Within r²SCAN, the Si_Ga–Fe_Ga complex in monoclinic Ga2O3 (in its lowest form at each charge) (remark: the supercell may bias an open shell's anisotropy; not checked against measurements) is found to have a minimum principal component of the elastic dipole tensor for q = 0 (positive = expansive) of -2.5 eV, a median of the three elastic dipole tensor eigenvalues for the defect with charge 0 (positive when the crystal tends to expand) of 0.5 eV and a maximum eigenvalue of the elastic dipole tensor Pij for q = 0 (positive = expansive) of 2.0 eV.

Within HSE06, an Ir_Al center in wurtzite AlN in P6_3mc (charge +1, spin 1/2, about C1 symmetry, nucleus: N with 3 Al at 1.89 to 1.92 Å and 1 Ir at 1.98 Å, 1.98 Å from the atom with the most spin) is found to have a local p-channel spin population (PAW-sphere projection) of 0.041 electrons.

Within HSE06 on r2SCAN geometries, interstitial Cu at the P-core 90° Lomer dislocation in GaP in F-43m (Burgers vector 1/2⟨110⟩, line along ⟨110⟩, glide plane (001), core structure: 5/7 ring, one defect per 15.4 Å of line) (remark: the same calculation in r2SCAN missed its lab check in Si; may be much too strong, as the cell's other dislocations add to the shear; includes the potential of a charged line, which depends on the cell; the crystal between the cell's cores is strongly sheared) is found to have a binding energy to the dislocation (positive = attractive) at a Fermi level 0.37 eV above the VBM of 0.09 eV and a binding energy to the dislocation (positive = attractive) at a Fermi level 1.59 eV above the VBM of 1.36 eV.

A single additional Sn atom in Ti2AlN in P6_3/mmc (having taken the site of one Al, which it pushed off) was studied in r²SCAN, where its Sn magnetic moment equals 0 μB, its relaxation volume equals 16.1 Å^3, its minimum Sn-Ti distance equals 2.82 Å and its minimum Sn-Al distance equals 3.03 Å.

The recoil ejection of H from the surface of initially bare Si(100), with buckled dimers (p(2×2)), then modified (added HCl: 6.8 per nm²) (kick along the outward normal to the H atom, which has 1 H-Si bond to the surface and lies 1.87 Å below the highest atom, 1.18 nm² cell at 0 K) was studied in r2SCAN molecular dynamics (remark: this method missed its lab check on differences between elements' cohesive energies), where its threshold recoil energy Eth equals 3.79 eV and its threshold recoil energy normalized to the frozen-atom removal energy equals 1.10.

Within r2SCAN with half a core hole, an O atom (neighbours Zn at 1.96 Å (which has 3 O), Ga at 1.97 Å (5 O), In at 2.26 Å (6 O), In at 2.28 Å (5 O)) in a-InGaZnO (In:Ga:Zn = 3:1:1) (defect-free, quenched sample 8, 1 eV broadening, energy scale calibrated to ZnO's measured peak) (remark: not checked against measurements; a learned potential made the glass) is found to have an O K-edge absorption intensity at the top of peak 1 of 3 (as a cross section) of 1.28 Mb, an O K-edge XAS peak cross-section (peak 2 of 3) of 0.97 Mb and an oxygen K-edge X-ray absorption cross section at peak 3 of 3 of 0.45 Mb.

Within HSE06 ΔSCF on r2SCAN+rVV10 geometries, a surface Y atom (bonded to 5 O and F, and to Cl of the adsorbate; 1.4 Å below the adsorbate-free surface's top heavy atom; one of 2 alike) beside reacted MoO2Cl2 (split into ClMoO2 (on O and Y) and Cl (on Y)) on fluorinated bixbyite Y2O3(111) slab with 3.1 bridge-site F atoms per nm² of surface (coverage 0.52 per nm²) (remark: its lab check passed, but had no case like this; its calibration, in a metal, may not carry over; other products may be lower; less sure for a transition metal in a compound) is found to have an Y 3d5/2 BE (vs. E_vac of the adsorbate-free surface, one-point calibration to experiment) of 161.70 eV.

Within optB88-vdW//rev-vdW-DF2, the surface reaction CH3CH(CH3)OH* → CH3CH(CH3)O* + H* over Rh(111) at a Me-amd coverage of 2.5 per nm² (1.57 nm² cell, Me-amd: N,N'-dimethylacetamidinate) (remark: the same calculation in rev-vdW-DF2 missed its lab check on clean surfaces' barriers; it binds differently on the clean surface; the clean surface's cell may differ in width) is found to have a change in apparent activation energy relative to the clean surface, both measured from the gas phase of -0.20 eV.

diffusion of the Ru vacancy along the coincidence interface of RuAl(110) with O-terminated α-quartz SiO2(0001) (matched at 10:6 surface cells, rotated by 0°, SiO2 strained by 1.1% and -1%) was studied in PBEsol (remark: the same calculation in r2SCAN missed its lab check; an idealized interface; not relaxed in its magnetic state; may depend on the cell's width; the interface was relaxed in a higher electronic state), where its diffusion barrier along [1-10] equals 2.80 eV, its excess migration barrier over bulk for the easiest direction equals 0.61 eV and its migration barrier in the easiest direction minus the bulk's, plus the segregation energy equals -2.02 eV.

An In atom (bonded to 5 O; 2.76 Å from the defect) at an O vacancy holding two H (charge +2; as one H on metal and a hydroxyl; the missing O was bonded to 3 In and 1 Zn; nearest metals Zn at 1.8 Å, In at 2.2 Å, In at 2.3 Å, In at 2.8 Å and In at 3.0 Å) in amorphous In-Zn-O with In:Zn = 1:1 was studied in r²SCAN (remark: such values missed their lab check, which had only other elements; a learned potential made the glass), where its C_Q(¹¹⁵In) equals 209 MHz and its EFG tensor asymmetry equals 0.39.

Within PBEsol on HSE06 geometries, the Nb_Hf–Al_Hf complex in monoclinic HfO2 in P2_1/c (charge -1, spin 1/2, about C1 symmetry, nucleus: Al with 6 O at 1.85 to 2.11 Å, part of the defect, 3.77 Å from the atom with the most spin) (remark: the isotropic part lacks core polarization) is found to have an a_iso(²⁷Al) of 3.76 MHz and a ²⁷Al anisotropic hyperfine constant b (A∥ = a + 2b) of 0.48 MHz.

The removal of one surface atom as Ge(g) on Ge(100)-(2×1) whose dimer atoms each bear one H, after 18.8 O per nm² have adsorbed (1.28 nm² cell) was studied in r2SCAN+rVV10 (remark: not checked against measurements; a rebuilt layer, which a real surface needn't reach; an upper bound), where its lowest-energy removal cost among the sites examined, any ligands taken off the surface equals 5.53 eV.